{"compound": "amorphous In-Ga oxide (In:Ga = 1:5)", "system": "O atom (neighbours Ga at 1.82 Å (which has 4 O), Ga at 1.89 Å (4 O), Ga at 2.12 Å (5 O); 2.59 Å from the defect) at an O vacancy (charge 0; the missing O was bonded to 3 Ga; nearest metals Ga at 1.4 Å, Ga at 1.7 Å, Ga at 2.1 Å, Ga at 3.1 Å and Ga at 3.6 Å)", "method": "r2SCAN with half a core hole", "remark": "such values missed their lab check; a learned potential made the glass", "O K-edge absorption onset shift relative to the same atom without the defect [eV]": -1.58, "E_centroid(with defect) − E_centroid(without defect) for the same atom's O K-edge absorption [eV]": -0.20}
{"compound": "Al(N(CH3)2)Cl adsorbed on Al/Cu-terminated η2-CuAl(001) (axes b < c < a)", "method": "RPBE//rev-vdW-DF2", "remark": "the same calculation in rev-vdW-DF2 missed its lab check", "formation energy with Al(s), CH₄(g), NH₃(g), HCl(g) and H₂(g) as reference species [eV]": 0.04}
{"compound": "amorphous indium gallium zinc oxide with an atomic ratio of In:Ga:Zn = 3:2:1", "system": "O atom (bonded to 3 In; to 4 In without the defect; 3.14 Å from the defect) at interstitial H (charge -1; as a hydroxyl; nearest metals Ga at 2.5 Å, Ga at 2.6 Å, Ga at 2.6 Å, In at 2.8 Å and In at 2.8 Å)", "method": "LAK on r2SCAN geometries", "remark": "such values missed their lab check; a learned potential made the glass; it may ionize in a larger cell; metals trap two of the electrons, and in HSE06 such forms are almost never as stable as charge +1; includes a lasting rearrangement of the glass", "C_Q (e²qQ/h) of ¹⁷O [MHz]": 3.35}
{"compound": "dissociation of adsorbed N₂H₄ into 2 adsorbed NH₂ on Mo(110) with 1.7 preadsorbed C₆H₆ per nm²", "system": "lateral cell area: 1.75 nm²", "method": "harmonic transition-state theory on r2SCAN+rVV10//rev-vdW-DF2", "remark": "the same calculation in rev-vdW-DF2 missed its lab check on clean surfaces' barriers; any barrier to entering the layer is left out", "decadic logarithm of the reactive sticking coefficient at 300 °C in the absence of blocking by the layer": 0.0}
{"compound": "V_O near the interfaces of SiO₂ on the two polar faces of 4H-SiC", "system": "3.1 Å into the amorphous SiO2 from interface 1, the Si face, (0001), of 4H-SiC against SiO2, total charge 0, reaction: Si-Si + NH3 → Si-NH2 + H-Si", "method": "HISS + transition-state theory with a kT/h prefactor", "remark": "one path at one site in one model; the bonds that change differ from those named; an end point may not be fully relaxed; the reactants have a lower arrangement; not checked against measurements", "lg(kf/s⁻¹), ZPE-corrected, at 125 °C": -1.0, "lg(kf/s⁻¹), ZPE-corrected, at 400 °C": 4.9}
{"compound": "amorphous indium gallium zinc oxide with an atomic ratio of In:Ga:Zn = 2:3:1", "system": "Zn atom (bonded to 4 O; 3.79 Å from the defect) at an O vacancy with one H 4.2 Å away (charge -1; as H on metal; the missing O was bonded to 2 In and 2 Ga; the metals nearest to the vacant site are In at 1.6 Å, Zn at 1.8 Å, Ga at 1.9 Å, Ga at 3.1 Å and Ga at 3.6 Å)", "method": "HSE06 on r2SCAN geometries", "remark": "such values missed their lab check; a learned potential made the glass; it may ionize in a larger cell; metals trap two of the electrons, and in HSE06 such forms are almost never as stable as charge +1; the sign means little, as η is near 1", "nuclear quadrupole coupling constant C_Q of ⁶⁷Zn [MHz]": -13.7}
{"compound": "the reaction Si2H6* → SiH3SiH2* + H* on Si-terminated IrSi(011) (axes b < a < c) precovered with 2.5 CH2CHCH2 per nm²", "system": "1.57 nm² cell", "method": "RPBE//rev-vdW-DF2", "remark": "not checked against measurements; it may split as it lands", "reaction energy E_rxn, non-interacting separate adsorbates [eV]": -1.22}
{"compound": "alpha-alumina", "space_group": "R3̄c", "system": "magnesium-on-aluminum substitution paired with a carbon-on-aluminum substitution, C1-symmetric defect with net charge +3", "method": "PBEsol at r2SCAN's lattice", "remark": "the ground state's spin is unsure", "average C–O bond length over 3 bonds to the defect C [angstrom]": 1.299}
{"compound": "O interstitial in amorphous Ga-Zn-O (Ga:Zn = 5:1)", "system": "where the defect of charge 0 is a peroxide species, each O coordinated to Ga and Zn, the first at 1.98 and 2.02 Å, the second at 1.89 and 2.06 Å, respectively", "method": "HSE06", "remark": "a learned potential made the glass; not checked against measurements, and a related check on crystals missed; a single hole may be bound too weakly; one site in one model", "transition level ε(−1/−2) measured down from the CBM [eV]": 2.00, "transition level ε(−1/−2) measured from the VBM [eV]": 1.39}
{"compound": "bond cleavage in H₂O* to yield OH* and H* on Ru(0001) with an acetylacetonate adlayer of 2.5 ligands nm⁻²", "system": "1.59 nm² cell, acac: acetylacetonate", "method": "RPBE//rev-vdW-DF2", "activation energy from the adsorbed reactant [eV]": 1.03, "reverse barrier height, Eb,rev, from products at infinite separation on the surface [eV]": 1.38}
{"compound": "MoCl₂ adsorbate on the silicon-terminated (110) face of Mo₃Si already covered by 17.7 additional silicon atoms per square nanometer", "system": "lateral cell area: 1.35 nm²", "method": "r2SCAN+rVV10//rev-vdW-DF2", "remark": "the same calculation in rev-vdW-DF2 missed its lab check on clean surfaces; the surface itself rearranges; an adsorbed state may be short-lived; the search may have missed a lower arrangement of the layer", "formation energy, ΔE_form, using solid Mo, HCl gas and H₂ gas as references [eV]": -2.19, "coverage-induced change in adsorption energy from the clean surface (positive if weaker) [eV]": -0.07}
{"compound": "amorphous indium gallium zinc oxide with an atomic ratio of In:Ga:Zn = 1:3:6", "system": "Zn atom (bonded to 4 O; 3.24 Å from the defect) at an O vacancy (charge 0; the missing O was bonded to 3 In and 1 Zn; nearest metals In at 2.0 Å, Zn at 2.4 Å, In at 2.5 Å, In at 2.5 Å and In at 3.0 Å)", "method": "HSE06 on r2SCAN geometries", "remark": "such values missed their lab check; a learned potential made the glass; it may ionize in a larger cell", "nuclear quadrupole coupling constant C_Q of ⁶⁷Zn [MHz]": 20.8}
{"compound": "the reaction SiHCl3* → SiHCl2* + Cl* on Ni-terminated δ-Ni2Si(100) (axes b < a < c) precovered with 5.7 Cl per nm²", "system": "1.05 nm² cell", "method": "r2SCAN+rVV10//rev-vdW-DF2", "remark": "the same calculation in rev-vdW-DF2 missed its lab check on clean surfaces' barriers; the barrier may be too high, as the path starts above the reactants' lowest state", "activation energy from the adsorbed reactant [eV]": 0.90, "Ea,app (from the gas-phase reactant) [eV]": -0.28, "ETS(covered) − ETS(clean), both relative to the gas phase [eV]": 1.25}
{"compound": "cubic RhAl (rhodium aluminide)", "space_group": "Pm3̄m", "system": "niobium diffusion via vacancies, substituting for Rh, as a complex with a vacant Rh site", "method": "r2SCAN", "net atomic charge of Nb from Bader analysis, lowest-energy state [e]": -0.32, "magnetic moment of Nb in the lowest-energy state [μB]": 1.23, "defect-induced volume change upon relaxation, lowest-energy state [Å3]": 3.3, "d_min(Nb-Al) in the lowest-energy configuration [angstrom]": 2.65, "d_min(Nb-Rh) in the lowest-energy configuration [angstrom]": 2.98}
{"compound": "missing O atom with 2 H atoms added, near the boundary of amorphous La₂O₃ on amorphous SiO₂", "system": "d_int = 6.0 Å (in a-SiO₂, from interface #1)", "method": "HISS", "remark": "one site in one model; the passivant doesn't stay bonded at the defect; not checked against measurements", "passivation energy gain relative to 2 free H atoms (positive = bound), for charge +2 both with and without the added atoms [eV]": 6.53}
{"compound": "perovskite PbTiO3", "system": "(111) film at -2% biaxial strain, space group P1, pseudocubic axes a ≤ b ≤ c", "method": "PBEsol on r2SCAN+rVV10 geometries", "remark": "not checked against measurements; functionals give different space groups; one mode may be slightly unstable", "⟨Z*aa⟩ of O [e]": -3.36, "mean Born effective charge Z*bb of O [e]": -3.34, "average Born effective charge of O along the c axis [e]": -3.18}
{"compound": "bare Ta(110)", "system": "N atom (in C6H18N3Ti; bonded to 2 C and Ti) of the adsorbed product of the step Ti(NMe2)4 → Ti(NMe2)3* + NMe2*, coverage 0.81 per nm²", "method": "PBEsol ΔSCF on r2SCAN+rVV10 geometries", "remark": "not checked against measurements; the product may have lower forms", "N 1s BE shift vs. N bonded to 2 C and Ti in Ti(NMe2)4(g) (adsorbate-free surface WF added) [eV]": 0.06}
{"compound": "tetragonal strontium titanate", "system": "vanadium-on-titanium substitution, charge -1, spin 1, about C1 symmetry, nucleus: Ti with 6 O at 1.84 to 2.04 Å, 3.85 Å from the atom with the most spin", "method": "DD-PBE0 on HSE06 geometries", "remark": "hardly checked against measurements for such a metal; some of the distortion may be the host's own", "A_iso(⁴⁷Ti) [MHz]": 1.41, "A_dip(⁴⁷Ti) (A∥ = A_iso + 2A_dip) [MHz]": -0.15}
{"compound": "4H-silicon carbide", "system": "magnesium-on-silicon substitution paired with a magnesium-on-silicon substitution, minimum-energy configuration at every charge state", "method": "DD-r2SCAN", "remark": "the spin is unsure; not checked against measurements", "ΔV_rel (q = -1, EF = EV) [Å3]": 15.2, "relaxation volume for q = -1, EF at the CBM [Å3]": 14.7, "formation energy shift per percent of tensile biaxial (001) strain, q = -1, at EF = EV [meV/%]": -394, "rate of change of the formation energy with uniaxial-stress tensile strain along [100], q = -1, Fermi energy at the valence band edge, lowest value over orientations [meV/%]": -178, "upper limit over orientations of the formation energy vs. tensile strain slope, uniaxial stress along [100], charge -1, Fermi energy at the valence band edge [meV/%]": -137}
{"compound": "clean (0001) surface of α-quartz SiO₂, reconstructed into siloxane bridges", "system": "C atom (in C2H6N; bonded to 3 H and N; one of 2 alike) of the adsorbed product of the step SiMe3(NMe2) → SiMe3* + NMe2*, adsorption density 0.70 nm⁻²", "method": "r2SCAN on r2SCAN+rVV10 geometries", "remark": "the product may have lower forms", "C Bader charge (ground state) [e]": 0.39, "atoms-in-molecules (AIM) charge on C with the core vacancy present and its charge counted [e]": -0.75, "number of electrons gained by the adsorbate on core-hole formation from Bader analysis, which overestimates the charge transfer": 0.13, "spread of the C 1s initial-state shifts across like atoms (highest minus lowest) [eV]": 0.07}
{"compound": "cubic Y2O3", "space_group": "Ia-3", "system": "Co on Y's site, on the Y site with 6 O neighbours at a mean 2.28 Å, net spin 6 μB at charge +2 and 5 μB at charge +1, in a metastable form at charge +1", "method": "HSE06", "remark": "the same atoms are lower as another defect; the spin is unsure; a lower electronic state was found; the host also self-traps holes; such energies were too low in their lab check", "vertical absorption energy for exciting a valence band electron to the defect at charge +2 [eV]": 1.87}
{"compound": "amorphous Ru72W18C10", "system": "melt-quenched", "method": "r2SCAN on PBEsol geometries", "remark": "one sample is partly crystalline; a learned potential made the glass", "Fermi-level density of states [states/(eV atom)]": 0.80}
{"compound": "amorphous indium gallium zinc oxide with an atomic ratio of In:Ga:Zn = 1:2:1", "system": "O atom (neighbours Ga at 1.79 Å (which has 3 O), Ga at 1.87 Å (4 O), Zn at 2.01 Å (4 O); 3.62 Å from the defect) at an O vacancy (charge +2; the missing O was bonded to 1 In, 1 Ga and 1 Zn; nearest metals In at 2.1 Å, Zn at 2.3 Å, Ga at 2.6 Å, Ga at 3.7 Å and Ga at 3.9 Å)", "method": "HSE06 ΔSCF on r2SCAN geometries", "remark": "not checked against measurements; a learned potential made the glass; without the cell's charged background, about 0.2 eV higher per unit of positive charge", "O 1s BE shift vs. mean O BE of the defect-free film [eV]": 0.72}
{"compound": "first transition state in the aqueous cleavage of the Si-C bond of Si(OSiH3)(OH)2-CH3 (a cluster model of a low-k organosilicate) by OH⁻ with N(CH3)4⁺", "system": "3 further explicit waters, etchant at 1 mol/L, its parts already together, associative path; at this point: Si-O forms", "method": "ωB97M-V/SMD//B3LYP-D4", "Si-C WBO (bond to leaving group)": 0.79, "IAO atomic charge at the Si centre [e]": 1.77, "q_IAO(leaving C) [e]": -0.92, "WBI of the forming Si–O bond": 0.22}
{"compound": "IrO2", "space_group": "P42/mnm", "system": "P migration by the interstitial mechanism, in the slowest direction, within the (001) plane", "method": "RPBE + harmonic transition-state theory on rescaled r2SCAN geometries and vibrations", "remark": "not checked against measurements; one saddle of the network is mostly a move of host atoms, with an assumed prefactor; most of the impurity would be trapped at vacancies, so a measured diffusivity would be lower; reaching this path from the most stable site may cost more", "common logarithm of the diffusion constant in m² s⁻¹ at 100 °C": -43.6, "common logarithm of the diffusion constant in m² s⁻¹ at 400 °C": -26.8, "common logarithm of the diffusion constant in m² s⁻¹ at 800 °C": -19.1, "Arrhenius activation energy Ea of diffusion at 400 °C [eV]": 2.78, "log10 of the diffusion pre-exponential factor D0 (m²/s) at 400 °C": -6.0}
{"compound": "m-hafnium oxide", "system": "oxygen self-interstitial paired with a niobium-on-hafnium substitution, charge 0, spin 1/2, about C1 symmetry, nucleus: O with 3 Hf at 2.04 to 2.16 Å, 2.55 Å from the atom with the most spin", "method": "HSE06", "remark": "this charge is never the stable one", "isotropic hyperfine parameter a for ¹⁷O [MHz]": -7.43, "¹⁷O dipolar hyperfine coupling T (A∥ = a_iso + 2T) [MHz]": -5.32, "¹⁷O NQCC [MHz]": 0.98, "nuclear quadrupole coupling asymmetry η": 0.88, "Voronoi spin population of the atom [electrons]": 0.029, "integrated s spin density inside the atomic PAW sphere [electrons]": 0.001}
{"compound": "H-terminated Ge(100)-(2×1) (one H per dimer atom)", "system": "etch step (*Ge)2(*GeH)Ge(OH) + H2O(g) → (*Ge)2Ge(OH)2 + *GeH2 (H2O breaking the Ge-Ge dimer bond), 1.28 nm² slab model", "method": "HSE06-D3(BJ)//r2SCAN+rVV10 with a ωB97M-V cluster correction", "remark": "not checked against measurements", "adsorption energy ΔE_ads of the unreacted species (more negative = more strongly bound) [eV]": -0.46, "E_rxn (product minus isolated reactants) [eV]": -0.29}
{"compound": "tungsten interstitial in hydrogenated SiCN glass, 21 at.% hydrogen", "system": "averaged over the lowest-energy site in each cell", "method": "r2SCAN+rVV10 on r2SCAN geometries", "remark": "not checked against measurements; the glass is a bond-switching model; the guest binds to a flaw of the glass in some cells; inside a band", "transition level ε(+4/+3) measured from the VBM [eV]": -0.82}
{"compound": "Si₃Ge (P-4m2) doped with indium to 3.8×10²⁰ cm⁻³ (3.12% of the germanium sites)", "system": "ordered alloy supercell, periodic charge-neutral doping, pristine r2SCAN lattice constants, SOC not included", "method": "r2SCAN", "remark": "not checked against measurements", "Ev(doped) − Ev(undoped) for the lowest sublevel of the split edge [eV]": -0.410, "SW of the lowest VBM sublevel [%]": 15, "doping shift ΔEv of the second-lowest-energy component of the split VB edge [eV]": 0.125, "VBM spectral weight (second split component from the bottom) [%]": 84}
{"compound": "amorphous indium-gallium oxide (1:2 In:Ga)", "system": "Ga atom (neighbours O at 1.83, 1.85, 1.89 and 1.91 Å; nearest metal Ga at 3.04 Å; 3.76 Å from the defect) at an O vacancy (charge +2; the missing O was bonded to 1 In and 2 Ga; nearest metals In at 2.1 Å, Ga at 2.2 Å, Ga at 2.4 Å, Ga at 3.0 Å and Ga at 3.7 Å)", "method": "r2SCAN", "remark": "such values missed their lab check; a learned potential made the glass; includes a lasting rearrangement of the glass", "⁷¹Ga quadrupole coupling C_Q (eQV_zz/h) [MHz]": 24.7, "asymmetry parameter of the nuclear quadrupole interaction": 0.33}
{"compound": "clean Pd(111) surface", "system": "Mg atom (in C5H5Mg; bonded to 5 C, and to 3 Pd of the surface) of reacted MgCp2 (split into C5H5Mg (on Pd) and C5H5 (on Pd)), adsorption density 0.95 nm⁻²", "method": "r2SCAN on r2SCAN+rVV10 geometries", "remark": "other products may be lower", "Mg Bader charge (ground state) [e]": 1.57, "atoms-in-molecules (AIM) charge on Mg with the core vacancy present and its charge counted [e]": 1.57, "number of electrons gained by the adsorbate on core-hole formation from Bader analysis, which overestimates the charge transfer": 0.94}
{"compound": "dissociation of adsorbed Al(acac) into Al* and acac* on Al/Ru-terminated RuAl(110)", "system": "acac: acetylacetonate", "method": "optB88-vdW//rev-vdW-DF2", "remark": "this method puts whole depositions too far uphill", "reaction energy E_rxn, non-interacting separate adsorbates [eV]": 0.59}